First-principles data

Crystal & Symmetry & System & Theory & Remark & Highest stable charge state q$_{max}$ [e] \\
\hline
orthorhombic HfO$_{2}$ & Pca2$_{1}$ & Si on the Hf site complexed with Sr on the Hf site & HSE06 & the host may rearrange around Si_Hf–Sr_Hf(0); shallow levels aren't counted & 0 \\